Simulation summary

Within GGA-PBEsol, AlGaInAs3 (Imm2) is found to have an a-axis length of 4.100 Å, a length of lattice vector b of 4.107 Å, a length of lattice vector c of 17.46 Å, a D_calc of 4.927 g/cm³, a mean nearest-neighbor separation of 2.491 Å and an average bond length from As to its 4 closest atoms of 2.517 Å. Within rVV10, SnGeBi4Te8 (C2/m) is found to have an a-axis length of 28.15 Å, a length of lattice vector b of 4.472 Å, a length of lattice vector c of 7.761 Å, a D_calc of 6.993 g/cm³, a mean nearest-neighbor separation of 3.110 Å and a β angle of the conventional unit cell of 95.38 °.